compound, system, method, minimum Mg-Si distance from the solute [angstrom], minimum Mg-W distance from the solute [angstrom], net Bader charge of the Mg solute [e], V_Voronoi of the Mg solute [Å^3]
Mg on the W site at the (114)[11̄0] symmetric tilt grain boundary in C11b WSi₂, "most stable site, one solute atom per 0.82 nm²", r2SCAN, 2.57, 2.94, 1.62, 15.2